Simulation summary

c-boron nitride, Mo_i, neutral by r²SCAN + T-matrix (remark: not checked against measurements) → lowest resonance frequency in phonon scattering from the phase shifts, including broad resonances 5.9 THz
wurtzite AlN [P63mc], interstitial Co, charge -1 by r²SCAN + T-matrix (remark: not checked against measurements; the defect's scattering is probably a little low; a charged defect's resonance can depend on the cell's size) → lowest resonance frequency in phonon scattering from the phase shifts, including broad resonances 4.5 THz